compound; system; method; remark; shortest edge length of the pseudo-cubic unit cell [Å]; middle pseudocubic lattice parameter [Å]; longest pseudocubic lattice constant [Å]
P21/c monoclinic HfO2 with cation-site Y (3.12%) and anion-site F (1.56%); 0 GPa, Hf31YO63F quasirandom supercell, single configuration; r2SCAN meta-GGA; not checked against measurements; 5.127; 5.188; 5.305
Pca2₁ Hf0.5Zr0.5O2 with 6.25% Sc on cation sites, compensated by vacancies on 1.56% of O sites; coherent with the (001) plane of the polar phase at +3% biaxial strain, in its own most stable orientation, one SQS supercell (Hf15Zr15Sc2O63); DFT-LDA; not checked against measurements; 4.895; 5.146; 5.343
monoclinic (P21/c) ZrO2 with Sr on 3.12% of the cation sites and compensating vacancies on 1.56% of the O sites; clamped to the polar phase's (001) plane at -1% biaxial strain, in its own lowest orientation, one quasi-random Zr31SrO63 cell; r2SCAN meta-GGA; not checked against measurements; 5.027; 5.244; 5.364
O-deficient Al-doped monoclinic ZrO2 (P21/c), 6.25% of cations replaced by Al, 1.56% of O sites vacant to balance the dopant and 3.12% more vacant and uncompensated; 0 GPa, Zr30Al2O61 quasirandom supercell, single configuration; GGA-PBEsol; not checked against measurements; 5.114; 5.177; 5.268
Y-doped monoclinic HfO2 (P21/c) with Y on 6.25% of cation sites and charge-compensating vacancies on 1.56% of O sites; coherent with the (001) plane of the polar phase at +1% biaxial strain, in its own most stable orientation, one SQS supercell (Hf30Y2O63); r²SCAN+rVV10; not checked against measurements; 5.085; 5.226; 5.297
P21/c HfO2 co-doped with 6.25% La and 6.25% Sc on the cation sublattice, charge-compensated by vacancies on 3.12% of O sites; 0 GPa, Hf28La2Sc2O62 quasirandom supercell, single configuration; DFT-LDA; not checked against measurements; 5.087; 5.152; 5.223
tetragonal P42/nmc Hf0.5Zr0.5O2 with Ga substituting 6.25% of the cation sites and charge-compensating vacancies on 1.56% of the O sites; 0 GPa, Hf15Zr15Ga2O63 quasirandom supercell, single configuration; HSE06 hybrid DFT; "not checked against measurements; the tetragonal cell is distorted, and is tetragonal only on average"; 5.062; 5.068; 5.189
antipolar orthorhombic HfO2 (space group Pbca) in which tantalum substitutes for 3.12% of the cations and nitrogen for 1.56% of the anions; 0 GPa, Hf31TaO63N quasirandom supercell, single configuration; DFT-LDA; not checked against measurements; 4.946; 5.000; 5.173
antipolar orthorhombic (Pbca) Hf0.5Zr0.5O2 with V on 6.25% of the cation sites and N on 3.12% of the anion sites; stress-free, one quasi-random Hf15Zr15V2O62N2 cell; r2SCAN meta-GGA; not checked against measurements; 5.009; 5.071; 5.231
Pca2₁ Hf0.5Zr0.5O2 with 6.25% Ga on cation sites, compensated by vacancies on 1.56% of O sites; coherent with the (001) plane of the polar phase at -2% biaxial strain, in its own most stable orientation, one SQS supercell (Hf15Zr15Ga2O63); DFT-LDA; not checked against measurements; 4.886; 5.082; 5.207
P21/c Hf0.5Zr0.5O2 co-doped with 6.25% Al and 6.25% Gd on the cation sublattice, charge-compensated by vacancies on 3.12% of O sites; 0 GPa, Hf14Zr14Al2Gd2O62 quasirandom supercell, single configuration; r2SCAN meta-GGA; "not checked against measurements; a more distorted form of the stress-free monoclinic phase is lower"; 5.177; 5.179; 5.321
N-doped m-ZrO2 (P21/c), 3.12% of anion sites substituted, with 1.56% compensating O vacancies; Zr32O61N2 cell, energetically most favorable orientation of this phase when held to the polar phase's (111) plane at -2% equibiaxial strain; r²SCAN+rVV10; "not checked against measurements; the monoclinic phase is strongly distorted"; 5.075; 5.162; 5.345
Hf0.5Zr0.5O2 with the monoclinic P21/c structure and 6.25% cationic substitution by Ge; coherent with the (111) plane of the polar phase at +1% biaxial strain, in its own most stable orientation, one SQS supercell (Hf15Zr15Ge2O64); r2SCAN meta-GGA; "not checked against measurements; the monoclinic phase is strongly distorted"; 5.077; 5.183; 5.436
vacancy-compensated antipolar Pbca-Hf0.5Zr0.5O2 (6.25 cation% La, 3.12 cation% Ge, 1.56% of O sites vacant); 0 GPa, Zr15Hf14La2GeO63 quasirandom supercell, single configuration; GGA-PBEsol; not checked against measurements; 5.035; 5.094; 5.242
tetragonal P42/nmc Hf0.5Zr0.5O2; coherent with the (111) plane of the polar phase at +1% biaxial strain, in its own most stable orientation, one SQS supercell (Hf16Zr16O64); GGA-PBEsol; not checked against measurements; 5.070; 5.071; 5.198
Sb-doped monoclinic HfO2 (P21/c) with Sb on 18.8% of cation sites and charge-compensating vacancies on 4.69% of O sites; 0 GPa, Hf26Sb6O61 quasirandom supercell, single configuration; DFT-LDA; not checked against measurements; 5.117; 5.133; 5.324
Ga-doped monoclinic ZrO2 (P21/c) with Ga on 12.5% of cation sites and charge-compensating vacancies on 3.12% of O sites; coherent with the (111) plane of the polar phase at +2% biaxial strain, in its own most stable orientation, one SQS supercell (Zr28Ga4O62); r2SCAN meta-GGA; not checked against measurements; 4.963; 5.181; 5.317
La/F co-doped o-HfO2 (nonpolar Pbcn, La on 3.12% of cation sites, F on 1.56% of anion sites); 0 GPa, Hf31LaO63F quasirandom supercell, single configuration; GGA-PBEsol; not checked against measurements; 4.932; 5.214; 5.723
polar orthorhombic (Pca21) HfO2 with Ca on 3.12% of the cation sites and compensating vacancies on 1.56% of the O sites; clamped to the polar phase's (001) plane at -1% biaxial strain, in its own lowest orientation, one quasi-random Hf31CaO63 cell; r²SCAN+rVV10; not checked against measurements; 4.971; 5.096; 5.183
monoclinic HfO2, space group P21/c, with La on 9.38% and P on 9.38% of cation sites; 0 GPa, Hf26La3P3O64 quasirandom supercell, single configuration; r2SCAN meta-GGA; not checked against measurements; 5.142; 5.259; 5.390
t-Hf0.5Zr0.5O2 (space group P42/nmc) with uncompensated vacancies on 3.12% of the O sublattice; 0 GPa, Hf16Zr16O62 quasirandom supercell, single configuration; r2SCAN meta-GGA; not checked against measurements; 5.070; 5.071; 5.202
Y,Gd-codoped t-Hf0.5Zr0.5O2 (P42/nmc) with 3.12% Y and 3.12% Gd on the cation sublattice and 1.56% of O sites vacant for charge compensation; 0 GPa, Hf15Zr15YGdO63 quasirandom supercell, single configuration; DFT-LDA; not checked against measurements; 5.034; 5.047; 5.090
Hf0.5Zr0.5O2 + 37.5 at.% Sn (cation basis), orthorhombic Pbca, antipolar; 0 GPa, Sn12Hf10Zr10O64 quasirandom supercell, single configuration; DFT-LDA; not checked against measurements; 4.971; 5.024; 5.179
HfO2 with the monoclinic P21/c structure and 6.25% cationic substitution by C; 0 GPa, Hf30C2O64 quasirandom supercell, single configuration; r2SCAN meta-GGA; not checked against measurements; 5.143; 5.148; 5.306